DFT-HSE06 gives stannite-type copper magnesium tin selenide a calculated Eg^dir of 0.98 eV.
r2SCAN+rVV10 gives Na2NbO2N (Cmc21) a formation energy of -1.96 eV atom⁻¹.